{"formula": "NiCuTe", "sg": "F-43m", "xc": "hybrid DFT (HSE06)", "near-Fermi-level density of states (DOS, window half-width ≈ 0.2 eV) [states/eV per atom]": 0.383, "mean Fermi speed [10⁵ m/s]": 8.146}
{"formula": "monoclinic Ba-Pd-In compound BaPdIn", "sg": "C2/m, no. 12", "xc": "DFT (LDA)", "near-Fermi-level density of states (DOS, window half-width ≈ 0.2 eV) [states/eV per atom]": 0.669}
{"formula": "HfTaSi (hafnium tantalum silicide)", "case": "film with its surfaces parallel to the (001) planes, thickness t ≈ 7 Å (ordered-cell indices), Zr substitution at the outermost Hf sites", "xc": "DFT (LDA)", "near-Fermi-level density of states (DOS, window half-width ≈ 0.2 eV) [states/eV per atom]": 0.682}
{"formula": "monoclinic Ca2RuSi2 (calcium ruthenium silicide)", "sg": "C2/m, no. 12", "xc": "TASK", "near-Fermi-level density of states (DOS, window half-width ≈ 0.2 eV) [states/eV per atom]": 0.442}
{"formula": "TiPtAu", "sg": "P4/nmm", "case": "(101) surface, 9.3 Å film", "xc": "DFT (r2SCAN)", "near-Fermi-level density of states (DOS, window half-width ≈ 0.2 eV) [states/eV per atom]": 0.640}
{"formula": "tetragonal Ru-Co-Ni-Al compound Ru3CoNiAl5", "sg": "P4mm, no. 99", "case": "(110)-oriented surface, 4.2 Å thick", "xc": "DFT (LDA)", "near-Fermi-level density of states (DOS, window half-width ≈ 0.2 eV) [states/eV per atom]": 1.148, "degree of spin polarisation around EF [%]": -19.84, "largest atomic spin magnetic moment [μB]": 0.872}
{"formula": "monoclinic Cr-Pd compound Cr3Pd7", "sg": "C2/m, no. 12", "case": "(010)-oriented surface, 7.7 Å thick", "xc": "DFT (r2SCAN)", "remark": "not the ground state", "near-Fermi-level density of states (DOS, window half-width ≈ 0.2 eV) [states/eV per atom]": 0.949, "degree of spin polarisation around EF [%]": 68.80, "largest atomic spin magnetic moment [μB]": 3.848}
{"formula": "trigonal Rh-Al compound Rh2Al3", "sg": "P-3m1, no. 164", "xc": "rev-vdW-DF2", "near-Fermi-level density of states (DOS, window half-width ≈ 0.2 eV) [states/eV per atom]": 0.575}
{"formula": "orthorhombic V-Ir compound V5Ir", "sg": "Cmmm, no. 65", "case": "(010)-oriented surface, 12.5 Å thick", "xc": "r2SCAN+SOC", "near-Fermi-level density of states (DOS, window half-width ≈ 0.2 eV) [states/eV per atom]": 0.973}
{"formula": "Ga-III", "case": "(100)-oriented surface, 11.2 Å thick", "xc": "DFT (r2SCAN)", "remark": "doubtful", "near-Fermi-level density of states (DOS, window half-width ≈ 0.2 eV) [states/eV per atom]": 0.443}
{"formula": "orthorhombic Ca3LaGe2 (calcium lanthanum germanide)", "sg": "Pmc21, no. 26", "case": "(110)-oriented surface, 4.2 Å thick", "xc": "vdW-DF2", "near-Fermi-level density of states (DOS, window half-width ≈ 0.2 eV) [states/eV per atom]": 0.762}
{"formula": "tetragonal Sc-Pd-Ag compound Sc4PdAg3", "sg": "P4/mmm, no. 123", "case": "(110)-oriented surface, 7.1 Å thick", "xc": "DFT (PBEsol)", "near-Fermi-level density of states (DOS, window half-width ≈ 0.2 eV) [states/eV per atom]": 1.067}
{"formula": "Sc2Sb (scandium antimonide)", "case": "film with its surfaces parallel to the (101) planes, around 7 Å in thickness", "xc": "v2-sregTM", "near-Fermi-level density of states (DOS, window half-width ≈ 0.2 eV) [states/eV per atom]": 1.216}
{"formula": "RuCo2GeSi2", "sg": "P4mm", "xc": "hybrid DFT (HSE06)", "near-Fermi-level density of states (DOS, window half-width ≈ 0.2 eV) [states/eV per atom]": 0.152, "degree of spin polarisation around EF [%]": 15.76, "largest atomic spin magnetic moment [μB]": 1.158}
{"formula": "Sc2CuS", "sg": "Cmcm", "case": "(110) surface, 10.5 Å film", "xc": "MS-B86bl", "near-Fermi-level density of states (DOS, window half-width ≈ 0.2 eV) [states/eV per atom]": 0.695}
{"formula": "tetragonal Sc-Zr-Ru-Co compound ScZrRuCo", "sg": "P4mm, no. 99", "case": "(110)-oriented surface, 4.5 Å thick", "xc": "DFT (PBEsol)", "near-Fermi-level density of states (DOS, window half-width ≈ 0.2 eV) [states/eV per atom]": 0.848}
{"formula": "monoclinic YZr5N6 (yttrium zirconium nitride)", "sg": "C2/m, no. 12", "case": "(010)-oriented surface, 4.9 Å thick", "xc": "DFT (r2SCAN)", "near-Fermi-level density of states (DOS, window half-width ≈ 0.2 eV) [states/eV per atom]": 0.584}
{"formula": "CsPtF6 (cesium platinum fluoride)", "case": "film with its surfaces parallel to the (11-20) planes, thickness t ≈ 8 Å (ordered-cell indices), Cl substitution at the outermost F sites", "xc": "DFT (LDA)", "near-Fermi-level density of states (DOS, window half-width ≈ 0.2 eV) [states/eV per atom]": 0.741}
{"formula": "cubic Ti-V-Mo compound TiV2Mo", "sg": "Fm-3m, no. 225", "case": "(110)-oriented surface, 8.6 Å thick", "xc": "r2SCAN+SOC", "near-Fermi-level density of states (DOS, window half-width ≈ 0.2 eV) [states/eV per atom]": 1.603}
{"formula": "rhombohedral Sn3BiTe4 (tin bismuth telluride)", "sg": "R-3m, no. 166", "xc": "SOGGA", "near-Fermi-level density of states (DOS, window half-width ≈ 0.2 eV) [states/eV per atom]": 0.554}
{"formula": "Co3B", "sg": "Pnma", "case": "(100) surface, 10.2 Å film", "xc": "DFT (PBEsol)", "near-Fermi-level density of states (DOS, window half-width ≈ 0.2 eV) [states/eV per atom]": 1.004, "degree of spin polarisation around EF [%]": -58.51, "largest atomic spin magnetic moment [μB]": 1.603}
{"formula": "hexagonal Hf3N (hafnium nitride)", "sg": "P6322, no. 182", "case": "(11-20)-oriented surface, 5.5 Å thick", "xc": "hybrid DFT (HSE06)", "near-Fermi-level density of states (DOS, window half-width ≈ 0.2 eV) [states/eV per atom]": 0.522}
{"formula": "cubic Pt-Zn-In compound PtZnIn", "sg": "F-43m, no. 216", "case": "(110)-oriented surface, 10.9 Å thick", "xc": "r2SCAN+SOC", "remark": "doubtful: the k-mesh, or the interpolation on it, may be too coarse", "near-Fermi-level density of states (DOS, window half-width ≈ 0.2 eV) [states/eV per atom]": 0.437}
{"formula": "Mg-Ag-In compound Mg2Ag2In", "case": "film with its surfaces parallel to the (100) planes, thickness t ≈ 8 Å (ordered-cell indices), Hg substitution at the outermost Ag sites", "xc": "hybrid DFT (HSE06)", "remark": "doubtful", "near-Fermi-level density of states (DOS, window half-width ≈ 0.2 eV) [states/eV per atom]": 0.316}